First-principles data

When Ta(NH2)Br2* on the N-terminated ε-TaN(10-11) surface is calculated with rev-vdW-DF2, the shortest interfacial Ta–N bond, adsorbate Ta to surface N is 1.99 angstrom, the shortest Ta(adsorbate)–Ta(surface) bond length is 2.66 angstrom, the shortest interfacial Br–Ta bond, adsorbate Br to surface Ta is 2.74 angstrom, the shortest interfacial N–Ta bond, adsorbate N to surface Ta is 2.21 angstrom, the longest intra-adsorbate Ta-Br bond length is 2.64 angstrom and the length of the Ta–N bond in the adsorbed state is 2.17 angstrom.